According to r2SCAN+rVV10, tricarbonyl(2,3-dimethylbutadiene)ruthenium adsorbed on amorphous HfO2 with 6.7 OH per nm² (coverage 0.84 per nm², intact) (remark: not checked against measurements; one small patch, and a learned potential made the glass) has an adsorbate binding energy E_b (more negative = stronger binding) of -1.09 eV.
At the r2SCAN+rVV10//rev-vdW-DF2 level, CO adsorbed on Ru(0001) precovered with 13.8 O per nm² (1.02 nm² cell) (remark: the same calculation in rev-vdW-DF2 missed its lab check on clean surfaces) shows an adsorption energy ΔE_ads (exothermic negative) of -1.01 eV and a change in adsorption energy relative to the clean surface (positive = weaker binding) of 1.21 eV.
According to rev-vdW-DF2, Sn(NMe2)4 adsorbed on bare Mo(110) (coverage 0.89 per nm², intact) (remark: the same calculation in r2SCAN+rVV10 missed its lab check; at best metastable, as a reacted form is lower in r2SCAN+rVV10) has an adsorbate binding energy E_b (more negative = stronger binding) of -3.35 eV.
At the r2SCAN+rVV10 level, CH₄ adsorbed on the (0001) face of β-Si₃N₄ carrying 6.0 × 10¹⁴ cm⁻² NH₂ and 6.0 × 10¹⁴ cm⁻² NH (coverage 0.67 per nm², intact) (remark: not checked against measurements) shows an adsorbate binding energy E_b (more negative = stronger binding) of -0.15 eV.
According to RPBE-D3//r2SCAN+rVV10, Mn(MeCp)(CO)3 adsorbed on hydroxylated α-Al2O3(0001), with 15.3 bridging OH per nm² (coverage 0.73 per nm², intact) (remark: not checked against measurements) has an adsorbate binding energy E_b (more negative = stronger binding) of -0.86 eV.
At the RPBE-D3//r2SCAN+rVV10 level, pyridine adsorbed on bare Si(100), with buckled dimers (p(2×2)) (coverage 0.85 per nm², intact) (remark: the same calculation in r2SCAN+rVV10 missed its lab check) shows an adsorbate binding energy E_b (more negative = stronger binding) of -1.63 eV.
At the rev-vdW-DF2//r2SCAN+rVV10 level, propane adsorbed on α-cristobalite SiO2(101) with 4.9 single silanols per nm² (coverage 0.61 per nm², intact) (remark: the same calculation in r2SCAN+rVV10 missed its lab check) shows an adsorbate binding energy E_b (more negative = stronger binding) of -0.27 eV.
According to r2SCAN+rVV10//rev-vdW-DF2, SiF₃I adsorbate on NbSi₂(101̄2), Si-terminated (remark: the same calculation in rev-vdW-DF2 missed its lab check) has an adsorption energy ΔE_ads (exothermic negative) of -0.36 eV and a formation energy w.r.t. HF(g) + SiH₄(g) + HI(g) + H₂(g) of -5.10 eV.
At the optB88-vdW//rev-vdW-DF2 level, Si₂Cl₆ adsorbed on the Co/Si-terminated CoSi₂(110) surface (remark: the same calculation in rev-vdW-DF2 missed its lab check) shows an adsorption energy ΔE_ads (exothermic negative) of -0.75 eV and an E_f [HCl(g)/SiH₄(g)/H₂(g) reference] of -5.66 eV.
According to RPBE-D3//r2SCAN+rVV10, Zr(NMe2)4 adsorbed on a free sheet of graphene (coverage 0.77 per nm², intact) (remark: not checked against measurements) has an adsorbate binding energy E_b (more negative = stronger binding) of -0.69 eV.
At the RPA@PBEsol//r2SCAN+rVV10 level, the SiCl₄ + clean bixbyite Y₂O₃(111) system (coverage 0.52 per nm², intact) (remark: not checked against measurements; at best metastable, as a reacted form is lower in r2SCAN+rVV10) shows an adsorbate binding energy E_b (more negative = stronger binding) of -0.59 eV.
According to RPBE//rev-vdW-DF2, SiCl₃CH₃ on CsCl-structured RuSi(110), mixed Ru/Si termination (remark: the same calculation in rev-vdW-DF2 missed its lab check) has an adsorption energy ΔE_ads (exothermic negative) of 0.51 eV and a formation energy w.r.t. CH₄(g) + SiH₄(g) + HCl(g) + H₂(g) of -1.45 eV.
At the rev-vdW-DF2//r2SCAN+rVV10 level, SiH3(NMe2) adsorbed on hydroxylated wurtzite ZnO(10-10), with 3.0 terminal OH, 3.0 bridging OH and 3.0 H2O per nm² (coverage 0.75 per nm², intact) (remark: not checked against measurements; at best metastable, as a reacted form is lower in r2SCAN+rVV10) shows an adsorbate binding energy E_b (more negative = stronger binding) of -0.50 eV.
According to HSE06-D3//r2SCAN+rVV10, AlMe3 adsorbed on Ge(111), with one Cl on each top Ge atom (coverage 0.80 per nm², intact) (remark: not checked against measurements; counts from the monomer, though the vapour can be largely dimers) has an adsorbate binding energy E_b (more negative = stronger binding) of -0.41 eV.
At the rev-vdW-DF2//r2SCAN+rVV10 level, W(CO)₆ adsorbate on a clean TiO₂(101) substrate (anatase phase) (coverage 0.86 per nm², intact) (remark: not checked against measurements) shows an adsorbate binding energy E_b (more negative = stronger binding) of -0.61 eV.
At the r2SCAN+rVV10 level, ZnEt2 adsorbed on bare α-MoO3(010) (coverage 0.77 per nm², intact) (remark: not checked against measurements; the program warned about an electronic state; the gap nearly closes, so it's sensitive to the cell and method; at best metastable, as a reacted form is lower in r2SCAN+rVV10) shows an adsorbate binding energy E_b (more negative = stronger binding) of -0.96 eV.